DFT results

r²SCAN gives an O atom (bonded to 1 Ga and 2 Zn; 3.39 Å from the defect) at interstitial H (charge -1; as a hydroxyl; nearest metals In at 2.5 Å, Ga at 2.5 Å, Ga at 2.6 Å, Zn at 2.6 Å and In at 3.1 Å) in amorphous InGaZnO$_4$ with a low mass density of 5.53 g cm⁻³ (remark: not checked against measurements; a learned potential made the glass; metals trap two of the electrons, and in HSE06 such forms are almost never as stable as charge +1; includes a lasting rearrangement of the glass; without the cell's charged background, about 0.2 eV higher per unit of positive charge; with the core hole its sign may differ) an O 1s binding energy shift without final-state effects, relative to the O average in the defect-free film of -0.20 eV and an initial-state contribution to the O 1s binding energy shift, referenced to the same atom with no defect present of -0.08 eV.